{"compound": "trigonal Sr₂Ca₄La", "space_group": "P3m1", "system": "neutral Sr_La, 28-site supercell", "method": "DFT-r2SCAN", "mean outward shift of the defect site's first shell of neighbours [Å]": 0.030, "largest shift of a host atom [Å]": 0.064}